First-principles data

r²SCAN gives orthorhombic NaCdInI<sub>2</sub>Br<sub>2</sub> (Pnma, no. 62) a density ρ of 4.70 g cm⁻³, a formation energy ΔE<sub>cp</sub> relative to the most competing phases of 30 meV per atom and a cohesive energy of 2.41 eV/atom.